A Si atom (bonded to 3 H and Si) of intact adsorbed Si2H6 on pristine (-111) facet of m-HfO2 (adsorbed at an areal density of 0.76/nm²) was studied in PBEsol ΔSCF on r²SCAN+rVV10 geometries (remark: not checked against measurements; at best metastable, as a reacted form is lower), where its Si 2p3/2 BE shift (reference: Si attached to Si and 3 H in Si2H6 vapor) equals -1.72 eV.